Calculated properties

intermetallic CuCo2Ni (space group Pmm2), [100]–[001] shear strain: +3.38% / GGA-PBEsol / density of states within about 0.2 eV of the Fermi energy: 1.097 states/eV per atom / mean Fermi speed: 2.527 10⁵ m/s / near-E_F spin polarization: -70.93 % / max. atomic spin moment m_s: 1.676 Bohr magnetons
Pt3Se4Te2 (space group P3m1), ε_biax = +2% in the (0001) plane / LDA (VWN) / density of states within about 0.2 eV of the Fermi energy: 0.342 states/eV per atom
Zr2NbN3 (space group P-6) / GGA-PBEsol / density of states within about 0.2 eV of the Fermi energy: 0.625 states/eV per atom
intermetallic InBi (space group P4/mmm) / PBEsol+D3(BJ) / density of states within about 0.2 eV of the Fermi energy: 0.532 states/eV per atom / mean Fermi speed: 9.801 10⁵ m/s
WOS (space group Cmmm), -1% uniaxial strain along [100] / GGA-PBE / density of states within about 0.2 eV of the Fermi energy: 0.420 states/eV per atom / E_strained − E_unstrained: 1.761 meV atom⁻¹ / applied uniaxial stress (σ > 0 for tension): -3.427 GPa
intermetallic Fe2Co3Pt (space group Cmmm) / GGA-PBEsol / density of states within about 0.2 eV of the Fermi energy: 0.860 states/eV per atom / near-E_F spin polarization: -63.21 % / max. atomic spin moment m_s: 2.718 Bohr magnetons
Li2Ga (space group P-62m) / LDA (remark: doubtful) / density of states within about 0.2 eV of the Fermi energy: 0.287 states/eV per atom
NbO2 (niobium oxide) (space group I4_1/amd) / r²SCAN / density of states within about 0.2 eV of the Fermi energy: 0.246 states/eV per atom
MoPdGe (space group P4/nmm) / GGA-PBE / density of states within about 0.2 eV of the Fermi energy: 0.666 states/eV per atom / Drude plasma energy ħω_p averaged over directions: 5.519 eV / ħω_p,ab: 6.246 eV / Drude ħω_p (c-axis component): 3.654 eV / bulk resistivity × MFP, directional mean: 9.778 10⁻¹⁶ Ω m² / product of resistivity and electron mean free path in the ab plane: 7.894 10⁻¹⁶ Ω m²
NbWGe2Si2 (space group Cm), ε_biax = +1% in the (001) plane / r²SCAN / density of states within about 0.2 eV of the Fermi energy: 0.248 states/eV per atom
HfIn3N4 (space group Pm-3m) / GGA-PBE / density of states within about 0.2 eV of the Fermi energy: 0.270 states/eV per atom
Ta2ZrSi6 (tantalum zirconium silicide) (space group C222) / GGA-PBE / density of states within about 0.2 eV of the Fermi energy: 0.216 states/eV per atom
intermetallic WMo2 (space group Fmmm), uniaxially strained by +2% along [001] / LDA / density of states within about 0.2 eV of the Fermi energy: 0.552 states/eV per atom / mean Fermi speed: 7.772 10⁵ m/s
intermetallic AgCuCoSn (space group F-43m) / WC / density of states within about 0.2 eV of the Fermi energy: 0.694 states/eV per atom / mean Fermi speed: 4.583 10⁵ m/s / near-E_F spin polarization: -28.72 % / max. atomic spin moment m_s: 0.543 Bohr magnetons
intermetallic MnZn3 (space group Pm-3m) / SCAN (remark: not the ground state) / density of states within about 0.2 eV of the Fermi energy: 0.464 states/eV per atom / mean Fermi speed: 6.564 10⁵ m/s / near-E_F spin polarization: -40.33 % / max. atomic spin moment m_s: 3.349 Bohr magnetons [lab value: MnZn3 (α): ordered moment = 2.5 μB (for Mn, neutron diffraction)]
BaGa2H2 (barium gallium hydride) (space group P-3m1) / optB88-vdW / density of states within about 0.2 eV of the Fermi energy: 0.057 states/eV per atom
Sn2GeSi2 (space group Imm2), uniaxially strained by -1.2% along [100] / GGA-PBEsol / density of states within about 0.2 eV of the Fermi energy: 0.109 states/eV per atom / E_strained − E_unstrained: 0.938 meV atom⁻¹ / applied uniaxial stress (σ > 0 for tension): -0.944 GPa
Mn3Ru3In2C2 (space group Pmmm) / GGA-PBE (remark: not the ground state) / density of states within about 0.2 eV of the Fermi energy: 0.630 states/eV per atom / near-E_F spin polarization: -34.09 % / max. atomic spin moment m_s: 2.832 Bohr magnetons
SnGeSe4 (space group P2/m), +2% uniaxial strain along [001] / LDA (remark: doubtful) / density of states within about 0.2 eV of the Fermi energy: 0.186 states/eV per atom
intermetallic Pt4AgAuIn2 (space group P4/mmm) / revTPSS / density of states within about 0.2 eV of the Fermi energy: 0.192 states/eV per atom
TiZrSe4 (titanium zirconium selenide) (space group P-6m2) / LDA (remark: doubtful) / density of states within about 0.2 eV of the Fermi energy: 0.372 states/eV per atom
TiNbS4 (titanium niobium sulfide) (space group P-6m2) / rev-vdW-DF2 / density of states within about 0.2 eV of the Fermi energy: 0.510 states/eV per atom
FeCoP (space group Amm2) / TPSS / density of states within about 0.2 eV of the Fermi energy: 0.396 states/eV per atom / near-E_F spin polarization: -62.80 % / max. atomic spin moment m_s: 2.081 Bohr magnetons
RuCo3Si4 (ruthenium cobalt silicide) (space group R3), ε_biax = -1.5% in the (0001) plane / GGA-PBE / density of states within about 0.2 eV of the Fermi energy: 0.530 states/eV per atom / near-E_F spin polarization: -42.33 % / max. atomic spin moment m_s: 0.289 Bohr magnetons / E_strained − E_unstrained: 6.266 meV atom⁻¹ / mean in-plane stress (negative in compression): -5.907 GPa
ZrWCB (space group R3m), [0001]–[1-100] shear strain: +1.5% / GGA-PBE / density of states within about 0.2 eV of the Fermi energy: 0.403 states/eV per atom / mean Fermi speed: 4.490 10⁵ m/s / E_strained − E_unstrained: 1.733 meV atom⁻¹ / shearing stress (τ): 3.059 GPa
GaNbSe4 (space group P2/m), +1.6% biaxial strain in the (100) plane, other dimensions held / GGA-PBEsol / density of states within about 0.2 eV of the Fermi energy: 0.378 states/eV per atom
Hg3Ga3Se2STe3, sheet / GGA-PBE (remark: doubtful) / density of states within about 0.2 eV of the Fermi energy: 0.226 states/eV per atom
intermetallic CoNi2Sn6 (space group I4/mmm) / WC / density of states within about 0.2 eV of the Fermi energy: 0.404 states/eV per atom
Heusler Rh2CuSn (space group Fm-3m) / GGA-PBEsol / density of states within about 0.2 eV of the Fermi energy: 0.392 states/eV per atom / mean Fermi speed: 5.169 10⁵ m/s
AgCuAl (space group P3m1) / LDA / density of states within about 0.2 eV of the Fermi energy: 0.297 states/eV per atom / mean Fermi speed: 9.262 10⁵ m/s
MoReP2Br2 (space group P-6m2) / LDA / density of states within about 0.2 eV of the Fermi energy: 0.636 states/eV per atom
NiCoO2 (nickel cobalt oxide) (space group R-3m), ε_biax = +2.25% in the (0001) plane / GGA-PBEsol (remark: doubtful) / density of states within about 0.2 eV of the Fermi energy: 0.434 states/eV per atom / mean Fermi speed: 2.349 10⁵ m/s